{"formula": "MgZnO2 (Pmc21) with Hf on 12.5% of the Mg sites (2.6×10²¹ cm⁻³)", "case": "ordered alloy, periodic array of neutral dopants, at the undoped r2SCAN lattice, site symmetry m, no spin-orbit coupling", "xc": "LAK on r2SCAN geometries", "remark": "not checked against measurements", "theoretical band gap of the undoped host [eV]": 2.852}
{"formula": "As-doped β-Ga2O3 (C2/m, 4.17% of Ga sites substituted, 1.6×10²¹ cm⁻³)", "case": "charge-neutral periodic doping, site bonded to 6 oxygen atoms, cell fixed to the undoped r2SCAN lattice, dopant site symmetry m, no spin-orbit interaction", "xc": "HSE06 on r2SCAN geometries", "remark": "not checked against measurements", "theoretical band gap of the undoped host [eV]": 4.149}
{"formula": "Zr-substituted 2H-MoS2 (P63/mmc, 4.17% of Mo replaced, N_Zr = 7.7×10²⁰ cm⁻³)", "case": "layered crystal in bulk form, neutral dopant superlattice, r2SCAN+rVV10 cell parameters of the undoped host, SOC excluded", "xc": "TASK on r2SCAN+rVV10 geometries", "remark": "not checked against measurements; the band edge that is followed isn't the host's outermost in this method", "theoretical band gap of the undoped host [eV]": 1.225}
{"formula": "InSb (F-43m) with Bi on 1.56% of the Sb sites (2.3×10²⁰ cm⁻³)", "case": "periodic array of neutral dopants, at the undoped r2SCAN+rVV10 lattice, no spin-orbit coupling", "xc": "LAK on r2SCAN geometries", "remark": "not checked against measurements", "theoretical band gap of the undoped host [eV]": 0.346, "theoretical gap between the doped cell's filled and empty bands (at the sampled k-points) [eV]": 0.321}
{"formula": "Si3Ge (P-4m2) with Mg on 2.08% of the Si sites (7.5×10²⁰ cm⁻³)", "case": "ordered alloy, periodic array of neutral dopants, site beside 2 Si and 2 Ge, at the undoped r2SCAN lattice, site symmetry mm2, no spin-orbit coupling", "xc": "HSE06 on r2SCAN geometries", "remark": "not checked against measurements", "theoretical band gap of the undoped host [eV]": 0.908}
{"formula": "Ge (Fd-3m) with V on 3.12% of the Ge sites (1.4×10²¹ cm⁻³)", "case": "periodic array of neutral dopants, at the undoped r2SCAN lattice, no spin-orbit coupling, conduction band edge taken at L", "xc": "LAK on r2SCAN geometries", "remark": "not checked against measurements", "theoretical band gap of the undoped host [eV]": 0.754}
{"formula": "F-43m phase of GaAs with P-for-As substitution at 6.25% of the As positions (doping level 1.4×10²¹ cm⁻³)", "case": "periodically repeated neutral dopants, lattice constants fixed at the undoped r2SCAN values, no SOC", "xc": "LAK on r2SCAN geometries", "remark": "not checked against measurements", "theoretical band gap of the undoped host [eV]": 1.404, "theoretical gap between the doped cell's filled and empty bands (at the sampled k-points) [eV]": 1.426}
{"formula": "P63mc phase of ZnO incorporating 2.6×10²¹ As atoms per cm³ in place of 6.25% of its Zn atoms", "case": "dopants neutral and periodically arranged, cell fixed at undoped r2SCAN, Wyckoff site symmetry m, no SOC", "xc": "HSE06 on r2SCAN geometries", "remark": "not checked against measurements", "theoretical band gap of the undoped host [eV]": 2.514}